Crystal  Symmetry  System  Theory  Remark  Result
wurtzite GaN  P63mc  Li on Ga's site, charge -1, spin 1/2, about C3v symmetry, nucleus: N with 3 Ga at 1.88 to 1.90 Å and 1 Li at 1.96 Å, 3.44 Å from the atom with the most spin, mean of 3 alike  DD-PBE0 on HSE06 geometries  -  ¹⁴N isotropic hyperfine coupling constant 1.92 MHz; dipolar hyperfine coupling T of ¹⁴N (A∥ = A_iso + 2T) 1.47 MHz; CQ(¹⁴N) -2.02 MHz; Voronoi spin population of the atom 0.026 electrons
H atom transfer from adsorbed CH3NCH to the Si-terminated NiSi2(111) surface, leaving CH2NCH*  -  -  harmonic transition-state theory on optB88-vdW//rev-vdW-DF2  the same calculation in rev-vdW-DF2 missed its lab check on barriers  200 °C forward rate constant, log10(k/s⁻¹) 2.1; 300 °C forward rate constant, log10(k/s⁻¹) 3.8; 400 °C forward rate constant, log10(k/s⁻¹) 5.1
MoP (molybdenum phosphide)  P-6m2, hexagonal  Co dissolved, rich conditions defined by equilibrium with the elemental solids or by vacancy formation energies falling to zero, other intermetallic or compound phases disregarded  PBEsol on r2SCAN geometries  the same calculation in r2SCAN missed its lab check; this route is in doubt  equilibrium activation energy for diffusion by the P vacancy mechanism, relative to its most stable site (Mo-rich limit) 3.67 eV; equilibrium Ea for P-vacancy-assisted diffusion from the ground-state site, P-rich 8.25 eV
bare W(110) slab  -  surface W atom (bonded to 10 W, and to O and C of the adsorbate; 0.1 Å above the adsorbate-free surface's top heavy atom; one of 4 alike) beside reacted W(CO)6 (split into C5O5W (on W) and CO (on W)), θ = 0.88 nm⁻²  r2SCAN+rVV10  other products may be lower  shortest W-W bond distance 2.70 Å; d_max(W–W) 3.18 Å; W–O(ads) bond length 2.34 Å; W–C(ads) bond length 2.37 Å
Ag_Al defect 2.1 Å beneath the Al/Ni-terminated (110) surface of NiAl  -  -  r2SCAN+rVV10 on rescaled rev-vdW-DF2 geometries  the same calculation in rev-vdW-DF2 missed its lab check on pure metals  substitution energy E_sub (Ag on the Al site, elemental solid reference states) 2.19 eV; segregation energy relative to the equivalent site 4.2 Å below the surface (negative if this site is favored) 0.28 eV
gaseous GaCl2(OtBu)⁺  -  doublet, cation of: (tert-butoxo)dichlorogallium  ωB97X-D3(BJ)  -  Ga–Cl distance (center to ligand) 2.068 Å; Ga–O distance 1.911 Å; Cl–Ga–Cl valence angle 139 degrees; smallest chlorine–gallium–oxygen angle 110 degrees; max. bond angle Cl-Ga-O 112 degrees
hydroxylated monoclinic ZrO2(-111) facet bearing 4.5 bridging OH groups per square nanometer  -  bis(ethylcyclopentadienyl)ruthenium adsorbed on a full inhibitor layer of aniline (bound by aniline + OH* → C6H6N* + H2O; 2.3 per nm²), less one molecule per cell,, in-plane cell area 1.33 nm², pressure of the gas 10 Pa  transition-state theory on HSE06-D3(BJ)//r2SCAN+rVV10  not checked against measurements; with estimated vibrations  log10 θeq of the intact molecule at 250 °C, neglecting reactions -1.3
elementary step MoOI* → MoO* + I* on Si-terminated MoSi2(10-11) (hexagonal phase)  -  -  harmonic transition-state theory on optB88-vdW//rev-vdW-DF2  the same calculation in rev-vdW-DF2 missed its lab check on barriers; the surface itself rearranges  log10 of the reverse reaction rate per site in s⁻¹ at unit coverages and 300 °C 7.7
a 6-atom Rh cluster on bare α-MoO3(010)  -  unreacted with the surface  r2SCAN+rVV10  this method missed its lab check; an atom lies within the surface  energy of the heaped or upright form less the flat-lying form 0.13 eV
ZnInGaO4  R3m  Sn on Ga's site, ordered model, charge +1, no free-carrier scattering, 1e20 defects/cm³  r2SCAN + T-matrix and Boltzmann transport  this method missed its lab check on dopants that give free carriers; the real, disordered material conducts heat much less well  average mass-only phonon-defect scattering rate at 0.5 THz 0.0029 ns⁻¹; average mass-only phonon-defect scattering rate at 1 THz 0.047 ns⁻¹; average mass-only phonon-defect scattering rate at 1.5 THz 0.27 ns⁻¹; average mass-only phonon-defect scattering rate at 2 THz 0.92 ns⁻¹; average mass-only phonon-defect scattering rate at 3 THz 2.1 ns⁻¹; average mass-only phonon-defect scattering rate at 4 THz 20 ns⁻¹
amorphous HfO2 with 6.7 OH per nm²  -  reaction [C2H3O2]* + Ru(tmm)(CO)3 → [C2H3O2]Ru(tmm)(CO)2* + CO (Ru(tmm)(CO)3 = tricarbonyl(trimethylenemethane)ruthenium) at a full inhibitor layer of acetic acid (bound by AcOH + OH* → C2H3O2* + H2O; 6.7 per nm²), 1.19 nm² cell  optB88-vdW//r2SCAN+rVV10  not checked against measurements; an unconfirmed saddle; one patch of a glass that a learned potential made  transition-state level, with the zero of energy at the separated reactants 1.08 eV; ΔE‡ (from the adsorbed state) 1.91 eV
MgCl2 (bulk)  R-3m  etch reaction MgCl2(s) + HI(g) → MgClI(g) + HCl(g)  RPBE//r2SCAN+rVV10  only r2SCAN+rVV10 has a lab check's verdict  total reaction energy per atom removed 1.46 eV